Calculated properties

compound & symmetry & theory & remark & average electron effective mass [m₀] \\
\hline
ordered Cs₀.₅Li₀.₅O & C2/c, #15 & r²SCAN & doubtful & 1.64 \\